DFT results

When Ta substituting for Hf paired with Ca substituting for Hf in monoclinic HfO2 (charge 0, spin 1/2, about C1 symmetry, nucleus: Ca with 7 O at 2.25 to 2.37 Å, part of the defect, 2.35 Å from the atom with the most spin) is calculated with PBEsol on HSE06 geometries (remark: this charge is never the stable one), the quadrupole coupling eQVzz/h of ⁴³Ca is -3.03 MHz and the net spin on the atom (in its Voronoi cell) is 0.015 electrons.
We ran PBEsol on HSE06 geometries on Ca substituting for Al paired with B substituting for Al in wurtzite AlN (charge +1, spin 1, about C1 symmetry, nucleus: Ca with 5 N at 2.18 to 2.92 Å, part of the defect, 2.92 Å from the atom with the most spin) and found that its quadrupole coupling eQVzz/h of ⁴³Ca is -3.35 MHz and its net spin on the atom (in its Voronoi cell) is 0.046 electrons.
We ran DD-PBE0 on HSE06 geometries on Li at an interstitial site paired with Ca substituting for Ga in α-GaN (charge +1, spin 1/2, about Cs symmetry, nucleus: Ca with 5 N at 2.17 to 2.88 Å and 1 Li at 2.47 Å, part of the defect, 2.17 Å from the atom with the most spin) and found that its quadrupole coupling eQVzz/h of ⁴³Ca is 1.11 MHz and its net spin on the atom (in its Voronoi cell) is 0.044 electrons.
When Ca on Al's site next to Si on Al's site in alpha-Al2O3 (space group R-3c) (charge -1, spin 1/2, about C1 symmetry, nucleus: Ca with 6 O at 2.06 to 2.29 Å, part of the defect, 3.1 Å from the atom with the most spin) is calculated with PBEsol on HSE06 geometries (remark: this charge is never the stable one), the quadrupole coupling eQVzz/h of ⁴³Ca is -4.21 MHz and the net spin on the atom (in its Voronoi cell) is 0.001 electrons.